isolated slab with 8 metal-atom layers built from bulk ferroelectric Pca21 HfO2 in the (100) orientation, polar axis: c, adsorbed H2O: 2 per face, cell area: 25 Å²; PBEsol on r2SCAN+rVV10 geometries (remark: not checked against measurements; sensitive to the arrangement of H); magnitude of the difference between its faces' vacuum levels: 0.00 eV
a free-standing (01-12) film of 8 cation layers cut from α (corundum, R-3c) Al2O3, indexed on a 4.8 × 4.8 × 13.0 Å cell, with 1 HF taken up on each face per 24 Å² cell; PBEsol on r2SCAN+rVV10 geometries (remark: not checked against measurements; sensitive to the arrangement of H); magnitude of the difference between its faces' vacuum levels: 0.00 eV
free-standing (100) slab of antipolar orthorhombic (Pbca) ZrO2 with 6 cation layers, indices for (a, b, c) = (10.1, 5.3, 5.1) Å, 1 NH3(ads) per 27 Å² on each side; LDA on r2SCAN+rVV10 geometries (remark: not checked against measurements; sensitive to the arrangement of H); magnitude of the difference between its faces' vacuum levels: 0.01 eV
free-standing (010) slab of monoclinic (P21/c) Hf0.5Zr0.5O2 with 6 cation layers, interleaved Hf and Zr planes, top and bottom surfaces each with 3 H2O adsorbed per 27 Å² cell; PBEsol on r2SCAN+rVV10 geometries (remark: not checked against measurements; some molecules are loosely bound and turn easily; sensitive to the arrangement of H); magnitude of the difference between its faces' vacuum levels: 0.06 eV
6-cation-layer unsupported (001) slab of anatase TiO2 (space group I41/amd), 2×2 supercell, 3 HCl adsorbed on each surface per 57 Å² cell; r2SCAN on r2SCAN+rVV10 geometries (remark: not checked against measurements; sensitive to the arrangement of H); magnitude of the difference between its faces' vacuum levels: 0.04 eV